First-principles data

Compound	Case	Theory	¹³C hyperfine A-tensor eigenvalue closest to zero [MHz]	¹³C hyperfine principal value A2 (intermediate in magnitude) [MHz]	¹³C hyperfine tensor eigenvalue with the largest absolute value [MHz]	Core contribution to A_iso(¹³C) [MHz]
3C-SiC	Rh_Si, 3C polytype, charge 0, spin 1/2, about C3v symmetry, nucleus: C with 4 Si at 1.89 Å, 5.68 Å from the atom with the most spin	hybrid DFT (HSE06)	4.65	4.65	4.92	0.11